First-principles data

A15 PdV3, Si at the Pd position (Si_Pd), 12.5% Si doping
functional: DFT-LDA
mean density of states in a window of roughly ±0.4 eV centred on E_F: 1.200 states/eV per atom

cubic Ga3RuTb (Pm-3m), Cu at the Ru position (CuRu), 1 in every 6 substituted
functional: r2SCAN meta-GGA
remark: doubtful: the cells may be in different spin or electronic states, so their differences needn't come from the stated change
substitution energy: -0.37 eV

AgNbZr2, (110)-cut slab, approx. thickness 7 Å, Li instead of the outermost Ag
functional: DFT-LDA
mean density of states in a window of roughly ±0.2 eV centred on E_F: 1.337 states/eV per atom

Ta2AlRh5 (P4/mmm), far pair
functional: r2SCAN meta-GGA
mean density of states in a window of roughly ±0.4 eV centred on E_F: 0.331 states/eV per atom
pair interaction energy (negative = attractive): 0.794 eV